Calculated properties

* gaseous AlH3(PH3), name: trihydrido(phosphine)aluminium: ωB97M-V//ωB97X-D3(BJ) P 3p weight in the excess-electron MO of the fragmented anion 66 %, H 1s weight in the excess-electron MO of the fragmented anion 19 %, Al 3p weight in the excess-electron MO of the fragmented anion 11 %, rms radius of the added electron's orbital after fragmentation of the anion 2.1 Å